Calculated properties

AlGaS2Se monolayer of the α-In2Se3 structure type, stacked S-Al-Se-Ga-S upward from the bottom, polar structure (tetrahedral metal below), homogeneous polarization reversal with the lattice held fixed by r2SCAN+rVV10 (remark: not checked against measurements) => polarization reversal barrier out of the polar state 10.42 meV per 5-atom cell, switching barrier back from the reversed form 354.56 meV per 5-atom cell